First-principles data

Calculations on the reaction Si3H8(g) + H* → Si2H5* + SiH4(g) (exchange with a surface group; the molecule's Si atom gives one of its own H atoms to the leaving group, and takes the surface's) at a surface Si atom on H-terminated Si(001)-(2×1) (surface cell area 2.36 nm²) with r2SCAN+rVV10 yield a transition-state interatomic distance of the Si–Si bond made in the reaction of 3.16 Å, a TS bond distance Si-H, shorter of the two bonds formed in the reaction of 1.61 Å, a TS bond distance Si-H, longer of the two bonds formed in the reaction of 2.32 Å, a d(Si–Si) at the TS (bond cleaved) of 2.84 Å, a TS bond length of the shorter of the two Si–H bonds that are cleaved of 1.51 Å and a R(Si-H) in the transition-state geometry, longer of the two bonds broken of 1.67 Å.